compound, case, functional, remark, result
aqueous [WO(O2)(OH)2(H2O)2], "distorted pentagonal bipyramidal, singlet, ligand bound by 2 O; ligand, in any protonation state: peroxide", ωB97M-V/SMD//B3LYP-D4 with no outer waters, -, IAO charge on W 2.09 e; Σq_IAO over the O2 ligand -0.89 e; IAO group charge averaged over the water ligands 0.17 e; oxo oxygen partial charge from intrinsic atomic orbital analysis -0.64 e; IAO charge per coordinated OH group (avg.) -0.46 e; highest IAO charge on any H atom 0.445 e
"MeOH adsorbed on fluorinated rutile SnO2(110), with 4.7 terminal F and 4.7 bridging F per nm²", "molecular adsorption, coverage 0.78 nm⁻²", r²SCAN+rVV10, not checked against measurements; depends on the slab's thickness, E_ads (negative for stable adsorption) -0.87 eV
gas-phase dissociative ionization e⁻ + MoCpH(CO) → MoH(CO)⁺ + Cp + 2 e⁻, -, PBE0-D3(BJ)//ωB97X-D3(BJ), not checked against measurements, thermochemical reaction threshold ΔE(0 K) 11.00 eV
interstitial oxygen in amorphous indium zinc oxide (In:Zn = 1:5), "at a site where it rests at charge 0 as a peroxide ion, with O bonded to Zn at 1.99 Å, In at 2.21 Å, and O bonded to Zn at 2.03 Å, In at 2.20 Å, In at 2.47 Å", HSE06 (relaxed in HSE06), "a learned potential made the glass; not checked against measurements, and a related check on crystals missed; one site in one model; includes a lasting rearrangement of the glass", U_eff -0.78 eV